First-principles data

When C₂₆H₂₀N₂S₆ in P1̄, no. 2 is calculated with r2SCAN+SOC, the VB spin splitting is 0.00 meV, the valence-band linear Rashba/Dresselhaus spin-splitting coefficient is 0.00 eV Å, the conduction band spin-splitting energy is 0.00 meV and the CB spin-splitting coefficient α is 0.00 eV Å. We ran r2SCAN+U+rVV10 on CsTlCoCl4 in P21/m and found that its average net Bader charge per Cs atom is 0.88 e, its average net Bader charge per Tl atom is 0.75 e, its average net Bader charge per Co atom is 1.19 e and its average net Bader charge per Cl atom is -0.71 e. We ran r2SCAN on Y₃Pd₄Ga₂ in C2/m, no. 12 and found that its unscreened Drude plasma frequency ħω_p is 3.80 eV, its minimum Drude plasma frequency over polarization directions is 2.51 eV, its lowest plasmon energy is 12.41 eV, its localized surface plasmon resonance quality factor −ε1/ε2 at 633 nm is 0.62, its αs (opaque sample) is 37 % and its luminous transmittance T_lum for a 10 nm thin film is 39 %. When V₄ZnGeC₂ in P6̄m2, no. 187 is calculated with r2SCAN, the abs. cross section per particle volume (small sphere in water, 400–700 nm) is 15 μm²/μm³ and the abs. cross section per particle volume (small sphere in water, 700–1350 nm) is 5.4 μm²/μm³. We ran r2SCAN+rVV10 on Sn-119 Moessbauer spectrometry of SnN₂S₂ in C2/m, no. 12 and found that its chemical isomer shift of tin relative to SnO₂ or CaSnO₃ is 1.07 mm/s, its Mössbauer quadrupole splitting of tin is -0.07 mm/s, its electric field gradient (EFG) Vzz at tin nuclei is 0.85 ×10²¹ V/m² and its electric field gradient asymmetry η at the tin nucleus is 0.05. When GeAs₄Se₇ in P3̄m1, no. 164 is calculated with HSE06, the calculated Eg is 0.74 eV. When CuNb₂O₆ in P1̄, no. 2 is calculated with r2SCAN+U, the maximum spin moment within an atomic sphere is 0.72 Bohr magnetons. We ran r2SCAN on Pr(SO₄)Cl in P2₁/c, no. 14 and found that its atomic volume is 15.2 Å³/atom. We ran r2SCAN+U on Sr₂CaCu₂O₄Cl₂ in I4/mmm, no. 139 and found that its Cu–O nearest-neighbor distance is 1.96 Å, its Ca–O nearest-neighbor distance is 2.50 Å, its Sr–O nearest-neighbor distance is 2.59 Å and its Cu–Cl nearest-neighbor distance is 2.96 Å. When PuH2CP2O6 in C2/m is calculated with r2SCAN, the H–C nearest-neighbor distance is 1.10 Å, the P–O nearest-neighbor distance is 1.52 Å and the Pu–O nearest-neighbor distance is 2.29 Å. When NiMn₃(PO₄)₄ in Pm, no. 6 is calculated with r2SCAN+U, the elastic shear modulus is 56.6 GPa, the E-modulus is 132 GPa, the transverse contraction ratio is 0.17, the ρ_calc is 3.78 g/cm^3, the bulk modulus (K) is 66.2 GPa and the universal anisotropic index is 0.29. We ran r2SCAN+SOC on Ba₂PF in P3m1, no. 156 and found that its VB spin splitting is 0.00 meV, its valence-band linear Rashba/Dresselhaus spin-splitting coefficient is 0.11 eV Å and its conduction band spin-splitting energy is 0.00 meV.